DFT-r2SCAN run on Zn2Si2P3Sb in C2, on the lattice of Zn2Si2P3As finished: direction-averaged hole mass mh (harmonic mean) = 0.234 m_0
SCAN+rVV10 run on 1T-VS2 in P-3m1, at 6 GPa finished: DOS within ~0.2 eV of EF = 0.652 states/eV per atom, Fermi velocity averaged over the Fermi surface = 3.575 10⁵ m/s
N12 run on ordered In0.6Al0.4P0.6As0.4 in R3m, rhombohedral finished: electron effective mass m* = 0.08 m_0
DFT-r2SCAN run on CaNiF6 in R-3, rhombohedral finished: elastic stiffness coefficient c33 = 70.43 GPa, elastic stiffness coefficient c44 = 35.41 GPa, longitudinal wave velocity of the polycrystalline aggregate = 4.054 km/s, transverse sound velocity vt of the polycrystalline aggregate = 2.317 km/s, ΘD (elastic) = 328.9 K
WC run on In2Se (indium(I) selenide) in P6_3/mmc, hexagonal finished: DOS within ~0.2 eV of EF = 0.320 states/eV per atom
vdW-DF2 run on Ni2Pd2Sn3 in Amm2 (remark: doubtful: it relaxed to a cell whose proportions differ from the given one's by over 8%) finished: DOS within ~0.2 eV of EF = 0.573 states/eV per atom
EAM (force field) run on Ti2Ta5 in R-3m, +2% uniaxial strain along [11-20], other dimensions held finished: elastic strain energy = 5.387 meV atom⁻¹, stress along the uniaxial loading direction (positive for tension) = 4.731 GPa
ωB97X run on C10H7Sb3 in P-1, triclinic finished: calculated minimum direct band gap = 5.488 eV
DFT-r2SCAN run on Fe7Ni5 in Pmm2, orthorhombic finished: magnetic moment per atom = 1.90 Bohr magnetons per atom
DFT-r2SCAN run on RbLi2CrO4 in I-42m, tetragonal, spins alternating (101) planes finished: maximum spin magnetic moment on a single atom = 0.969 μB, energy relative to the FM-initialized state = -0.64 meV per Cr atom
DFT-r2SCAN run on Ba2AlNbO6 (barium aluminum niobate) in Fm-3m, cubic (remark: doubtful) finished: electron effective mass m* = 1.07 m_0
PET-OMat-S (machine-learned potential) run on Cd2Zn5S5Se2 in R3m finished: lowest ω_opt(Γ) (< 0 if imaginary) = 27.24 1/cm